First-principles data

Mn4WTi (space group F-43m), zirconium on the titanium site (ZrTi), 1 out of 4 by hybrid DFT (HSE06) => substitution energy 0.53 eV
Al4Ga2Ba(100) (space group Cmmm), 9.0 Å thick film by vdW-DF2 (remark: doubtful) => density of states within about 0.2 eV of the Fermi level 0.400 states/eV per atom
Mg3Ba2Si4 (space group P-1), aluminum on the silicon site (AlSi) (site 2 of 4), 1 out of 16 by r2SCAN+SOC => density of states within about 0.4 eV of the Fermi level 0.230 states/eV per atom
Tl3Lu5 (space group P63/mcm), neutral oxygen in an interstitial position (O_i), supercell size: 32 atoms by DFT (r2SCAN) => largest shift of a host atom 0.158 Å
ZnCd3S3Te (space group P1) by hybrid DFT (HSE06) => calculated widest gap near the Fermi level 1.446 eV, calculated gap between filled and empty levels 1.446 eV
CuTi6Te2, (10-10)-oriented film, slab thickness of about 12 Å, indexed in the ordered cell, Ti atoms nearest the surface replaced with Zr by DFT (LDA) => density of states within about 0.2 eV of the Fermi level 1.261 states/eV per atom, spin polarisation near the Fermi level -0.07 %, largest spin moment on one atom 0.128 μB
Ag4Au5Ge(101) (space group P4/mmm), 11.4 Å thick film by DFT (r2SCAN) => work function 4.61 eV
ScMg4Se5(110) (space group I4/mmm), 10.8 Å thick film by DFT (r2SCAN) => surface energy 0.44 J/m2
Mo4GaSe8 (space group I-4m2), Te substituting for Se (3-fold site), 1 in 16 by BEEF-vdW (remark: doubtful: the cells may differ in a second way, such as a distortion that only some of them made, so their differences needn't come from the stated change) => density of states within about 0.4 eV of the Fermi level 0.397 states/eV per atom, spin polarisation near the Fermi level -11.72 %, net spin moment of the cell 1.938 μB, largest spin moment on one atom 0.232 μB
Cu2UBa2Se5 (space group C2/m) by DFT-PBEsol => lattice constant a 13.93 Å, lattice constant b 4.155 Å, lattice constant c 9.549 Å
Mg2Rh (space group P-62m), (10-10) surface, 19.4 Å film by DFT-PBEsol => work function 3.82 eV
FeCaO2Cl(100) (space group C2/m), 14.1 Å thick film by DFT (r2SCAN) (remark: not the ground state) => net magnetic moment 0.87 μB/atom
SnTaS2Se2 (space group P-3m1), neutral tin on the tantalum site (SnTa), supercell size: 24 atoms by TM => density of states within about 0.4 eV of the Fermi level 0.264 states/eV per atom
VMg2I6 (space group C2/m), 2D slab, 1L by r2SCAN+D3(BJ) => cleavage energy 0.20 J/m2
Pb3SSe2 (space group P21/m), neutral Se vacancy (site 2 of 2), 24-atom cell by DFT-PBEsol => calculated gap between filled and empty levels 0.000 eV
ZrHf2Sc3N6 (space group C2/m), neutral scandium on the hafnium site (ScHf), 36-atom supercell, referenced to the pure elements by DFT (LDA) (remark: doubtful: it includes the strain energy of another functional's geometry) => formation energy -0.41 eV
HfNiSi (space group R-3m) by DFT (r2SCAN) => lattice constant a 4.079 Å, lattice constant c 40.47 Å
Si6Ge5Sn (space group P-4m2) by hybrid DFT (HSE06) => calculated widest gap near the Fermi level 0.646 eV, calculated gap between filled and empty levels 0.646 eV
Ga2Al3As5 (space group C2), neutral As-on-Al antisite (site 2 of 2), 40-atom cell, from the pure elements by DFT (r2SCAN) => formation energy 2.76 eV
MgLa2Al (space group P4/mmm), neutral Mg-on-Al antisite, 32-atom cell, from the pure elements by DFT (LDA) (remark: doubtful: it includes the strain energy of another functional's geometry) => formation energy 0.25 eV
Si8C7Ge (space group Pmm2), neutral Si vacancy (site 4 of 6), 32-atom cell by DFT (r2SCAN) => mean outward shift of the defect site's first shell of neighbours 0.192 Å, largest shift of a host atom 0.203 Å
Ge3N4 (space group I41/amd), copper on the germanium site (CuGe) (4-fold site), 1 out of 12 by hybrid DFT (HSE06) => calculated widest gap near the Fermi level 2.653 eV, calculated gap between filled and empty levels 0.000 eV
Ga7NP3As3 (space group Cm), antimony on the phosphorus site (SbP) (site 2 of 3), 1 out of 9 by mBEEF => calculated gap between filled and empty levels 0.000 eV
MnRbO2 (space group P-1), neutral vacant oxygen site (VO) (site 6 of 6), supercell size: 24 atoms by DD-r2SCANH (remark: not the ground state; doubtful: the run may have ended in a false, metastable or unconverged electronic or spin state) => calculated widest gap near the Fermi level 2.394 eV, calculated gap between filled and empty levels 2.394 eV
Zr3GeSi (space group C2/m), antimony on the silicon site (SbSi), 1 out of 6 by DFT-PBEsol => density of states within about 0.4 eV of the Fermi level 0.683 states/eV per atom
ZnAuRbS2 (space group C2/m), selenium on the sulfur site (SeS), 1 out of 12 by hybrid DFT (HSE06) => calculated widest gap near the Fermi level 2.736 eV, calculated gap between filled and empty levels 2.736 eV
Sc2GeSe4 (space group R3m), neutral Li interstitial, 28-atom cell, from the pure elements by optB88-vdW (remark: doubtful: it includes the strain energy of another functional's geometry) => formation energy -1.59 eV
AlB3N4 (space group R3m), (11-20) surface, 5.4 Å film by WC (remark: doubtful: it includes the strain energy of another functional's geometry) => surface energy 1.37 J/m2
Pd2Ti (space group I4/mmm) by HISS => density of states within about 0.4 eV of the Fermi level 0.392 states/eV per atom
ZnCd4SeTe4 (space group I-4m2) by PET-MAD-S 1.6+D3(BJ) (machine-learned potential) => bulk modulus 43 GPa
Y2CI2 (space group R-3m), Ge substituting for C, 1 in 7 by r2SCAN+rVV10 => substitution energy -0.53 eV
TiHfS4 (space group P21/m), neutral sulfur self-interstitial (S_i), 36-atom supercell, referenced to the pure elements by rVV10 => formation energy 0.93 eV